Task: estimate the HSE06+D3(BJ) result for an isolated sheet of In7GaSe5S3 (Pm) (1 ML).
Answer: computed band gap 2.46 eV

Q: What does DFT-r2SCAN give for the intermetallic LaScPd2(110) surface (P4/mmm) (9.5 Å thick film)?
A: The mean distance to the nearest neighbour is 2.782 Å, the distance between the film's outermost nuclei is 7.858 Å and the shortest distance between two atoms is 2.650 Å.

Q: What does DFT-r2SCAN give for a substitutional germanium impurity at the aluminum site in AlTaC2 (aluminum tantalum carbide) (P3m1) (substitution level 1/9)?
A: The density of states within about 0.4 eV of the Fermi level is 0.170 states/eV per atom.

Q: What does HISS give for a substitutional gallium impurity at the indium site (site 6 of 7) in In7P5Sb2 (Cm) (substitution level 1/21)?
A: The computed widest gap near the Fermi level is 0.384 eV and the computed gap between filled and empty levels is 0.384 eV.

Task: estimate the DFT-r2SCAN result for ScTiAs2 (scandium titanium arsenide) (C2/m).
Answer: density of states within about 0.4 eV of the Fermi level 0.490 states/eV per atom and energy of mixing from ScAs and TiAs in the P63/mmc structure 43.04 meV/atom

Task: estimate the r2SCAN+D3(BJ)-ATM result for the (010) surface of SrZnSn2 (P21/m) (13.5 Å film) (remark: doubtful: it includes the strain energy of another functional's geometry).
Answer: surface energy 0.71 J/m²

Q: What does MS1 give for LaLu3Al4O12 (lanthanum lutetium aluminum oxide) (Im-3m) (remark: doubtful: it includes the strain energy of another functional's geometry)?
A: The energy of mixing from LaAlO3 and LuAlO3 in the Pm-3m structure is 5.439 meV/atom.

Q: What does DFT-PBEsol give for the intermetallic Ca2LaCu(110) surface (P4mm) (7.6 Å thick film)?
A: The density of states within about 0.2 eV of the Fermi level is 1.192 states/eV per atom.

Task: estimate the DFT-r2SCAN result for the intermetallic AuZn2Ga(110) surface (P4/mmm) (9.8 Å thick film).
Answer: density of states within about 0.2 eV of the Fermi level 0.233 states/eV per atom

Q: What does DFT-PBEsol give for the Ni3Te2Se4(110) surface (C2/m) (10.8 Å thick film)?
A: The density of states within about 0.2 eV of the Fermi level is 0.649 states/eV per atom.

Q: What does DFT-PBEsol give for the intermetallic Pd4AgSn(100) surface (C2/m) (12.6 Å thick film)?
A: The work function is 4.60 eV.

Task: estimate the DFT-r2SCAN result for SrGa6 (P4/mmm).
Answer: lattice constant a 4.335 Å, lattice constant c 7.758 Å, density 5.764 g/cm³, mean distance to the nearest neighbour 2.596 Å and mean distance from Ga to its 3 nearest neighbours 2.541 Å